First-principles data

Compound & System & Method & Remark & Result \\
\hline
clean Si-Co-Si trilayer-terminated CoSi2(111) & O atom (bonded to C, and to Si of the surface; O-C 1.28 Å, O-surface Si 1.82 Å) of intact adsorbed W(CO)6, at a coverage of 0.91/nm² & r2SCAN+rVV10 & partly dissociated, with a bond stretched by over 18%; at best metastable, as a reacted form is lower & height above the adsorbate-free surface's top heavy atom 1.7 Å \\
gas-phase ion-pair dissociation e⁻ + TeOCl2 → TeOCl⁺ + Cl⁻ + e⁻ & - & B2GP-PLYP-D3(BJ)//ωB97X-D3(BJ) & not checked against measurements & thermochemical threshold energy at 0 K 8.09 eV \\